Q: What does r2SCAN+rVV10 give for the interface between Co (0001) and N-terminated Ta2N (0001) (remark: this method failed its lab check)?
A: The work of separation is 2.76 J/m², the work of adhesion (at most twice the metal's surface energy) is 2.76 J/m² and the contact angle is 85 degrees.

Task: estimate the r2SCAN+rVV10 result for F-43m BP(110) on P42/mnm NiF2(100).
Answer: work of separation 2.47 J/m², shortest distance across 1.52 Å and interface dipole -0.13 eV

Task: estimate the r2SCAN+rVV10 result for Pn-3m Cu2O(110) on Im-3 IrAs3(110).
Answer: work of separation 1.71 J/m², shortest distance across 2.21 Å and interface dipole 0.12 eV

Task: estimate the r2SCAN+rVV10 result for the cubic SrMg (100)/orthorhombic IrGe (011) interface.
Answer: work of separation 2.82 J/m², shortest distance across 2.57 Å and contact potential -1.42 eV

Q: What does r2SCAN+rVV10 give for the L12 NbIr3 (111)/α2-Ti3Al (0001) interface?
A: The work of separation is 5.86 J/m², the shortest distance across is 2.58 Å and the contact potential is 0.84 eV.

Q: What does r2SCAN+rVV10 give for Pm-3n W(100) on R-3c Fe2O3(10-11) (remark: this method failed a lab check: work of separation)?
A: The work of separation is 3.38 J/m².

Q: What does r2SCAN+rVV10 give for the interface between Ag (111) and anatase-structured TiO2 (101) (remark: this method failed a lab check: a work of adhesion's change between two substrates)?
A: The work of separation is 0.66 J/m², the work of adhesion (at most twice the metal's surface energy) is 0.66 J/m² and the contact angle is 118 degrees.

Q: What does r2SCAN+rVV10 give for the cubic RuAl (110)/chalcopyrite-type CuPN2 (110) interface (remark: this method failed a lab check: work of separation)?
A: The work of separation is 2.81 J/m².

Q: What does r2SCAN+rVV10 give for the interface between Ag (001) and Ti-terminated Ti5Si3 (10−11)?
A: The work of separation is 2.55 J/m², the work of adhesion (at most twice the metal's surface energy) is 2.55 J/m², the contact angle is 14 degrees and the spacing is 1.66 Å.

Q: What does r2SCAN+rVV10 give for the cubic LaMg (100)/cubic HfN (100) interface?
A: The work of separation is 1.69 J/m², the shortest distance across is 2.24 Å and the contact potential is 1.40 eV.

Task: estimate the r2SCAN+rVV10 result for the interface between W (110) and Pd2Si (10−11).
Answer: work of separation 3.86 J/m², work of adhesion (at most twice the metal's surface energy) 3.86 J/m², contact angle 91 degrees and spacing 1.95 Å

Task: estimate the r2SCAN+rVV10 result for the tetragonal HfO2 (001)/monoclinic HfZrO4 (001) [ferroelectric hafnia (100)] interface.
Answer: work of separation 3.67 J/m², shortest distance across 2.13 Å and interface dipole 0.04 eV

Q: What does r2SCAN+rVV10 give for the tetragonal V5Si3 (110)/rhombohedral SmSI (0001) interface (remark: this method failed a lab check: work of separation)?
A: The work of separation is 0.40 J/m².

Q: What does r2SCAN+rVV10 give for the tetragonal Ta2B (101)/monoclinic Bi2Se3O10 (110) interface (remark: this method failed a lab check: work of separation)?
A: The work of separation is 4.06 J/m².

Q: What does r2SCAN+rVV10 give for the cubic AcH2 (111)/rhombohedral CrGeTe3 (0001) interface (remark: this method failed a lab check: work of separation)?
A: The work of separation is 1.19 J/m².

Task: estimate the r2SCAN+rVV10 result for P63/mmc Hf(0001) on Pm-3n V3Ge(110).
Answer: work of separation 4.34 J/m², shortest distance across 2.50 Å and contact potential 0.80 eV